{"compound": "BRh₂ (001) surface", "space_group": "Pnnm", "system": "4.7 Å thick film", "method": "HISS+SOC", "DOS within ~0.2 eV of E_F [states/eV per atom]": 0.410}
{"compound": "LaCo2SiP", "space_group": "I4mm", "system": "neutral O interstitial, 25-atom cell", "method": "r2SCAN meta-GGA", "largest displacement of a host atom [Å]": 0.264}
{"compound": "AsGaMg (100) surface", "space_group": "C2", "system": "14.8 Å thick film", "method": "HSE12s", "calculated energy band gap [eV]": 0.45}
{"compound": "NbW3", "space_group": "P42/mmc", "system": "Mn substituting for Nb, 1 in 8", "method": "HSE06 hybrid DFT", "substitution energy [eV]": 2.24}
{"compound": "Al₅As₄N", "space_group": "Cm", "method": "PET-MAD-S 1.6 (machine-learned potential)", "remark": "without LO-TO splitting", "highest phonon wavenumber at q = 0 (without LO–TO splitting) [cm⁻¹]": 638}
{"compound": "GdO₄V", "system": "slab cut parallel to the (100) plane, around 7 Å in thickness", "method": "r2SCAN meta-GGA", "EA [eV]": 4.11}
{"compound": "layered CrLiO₂", "system": "F atom occupying an O lattice site, 1 in every 14 substituted", "method": "HSE06 hybrid DFT", "remark": "not the ground state", "calculated width of the largest electronic gap close to E_F [eV]": 2.644, "calculated energy gap between occupied and unoccupied states [eV]": 0.929, "total magnetic moment per cell [μ_B]": 22, "largest local magnetic moment (spin contribution) [μ_B]": 3.146}
{"compound": "Ga₂In₂PSb₃", "space_group": "P3m1", "method": "r2SCAN meta-GGA", "formation energy per atom [eV/atom]": -0.23}
{"compound": "Zr2VAl3", "space_group": "R-3m", "system": "neutral Zr-on-V antisite, 24-atom cell", "method": "r2SCAN meta-GGA", "DOS within ~0.4 eV of E_F [states/eV per atom]": 0.797}
{"compound": "GeRh₂ (100) surface", "space_group": "Pnma", "system": "5.4 Å thick film", "method": "r2SCAN meta-GGA", "mean nearest-neighbor separation [Å]": 2.449, "height difference between the highest and lowest nuclei in the film [Å]": 4.119, "shortest interatomic distance [Å]": 2.427}
{"compound": "CaIrO3-type GeMgO₃", "system": "Mo atom occupying a Mg lattice site, 1 in every 6 substituted", "method": "r2SCAN+D3(BJ)-ATM", "substitution energy [eV]": 6.24}
{"compound": "ScMnGe", "space_group": "P-62m", "system": "(10-10) surface, 22.6 Å film", "method": "HSE06 hybrid DFT", "remark": "doubtful", "workfunction [eV]": 3.26}